First-principles data

amorphous InGaZnO4 (cooled at 3 K/ps), O atom (neighbours Ga at 1.90 Å (which has 4 O), In at 2.20 Å (7 O), In at 2.21 Å (6 O), In at 2.57 Å (6 O); 3.27 Å from the defect) at an O vacancy (charge 0; the missing O was bonded to 2 Ga and 1 Zn; nearest metals Ga at 1.4 Å, Zn at 1.4 Å, Ga at 2.1 Å, Zn at 3.5 Å and Zn at 3.6 Å)
functional: LAK on r2SCAN geometries
remark: such values missed their lab check; a learned potential made the glass
¹⁷O C_Q: 1.38 MHz
EFG asymmetry parameter η: 0.61